[r2SCAN+rVV10//rev-vdW-DF2] the reaction Si2H6* → 2 SiH3* on Mo(110) precovered with 2.3 (Cp) per nm², 1.75 nm² cell (remark: the same calculation in rev-vdW-DF2 missed its lab check on clean surfaces' barriers; the path may rise further; only an estimate, as no saddle converged; the top lies below the separated reactants or products): E_TS − E(separately adsorbed products) = 4.64 eV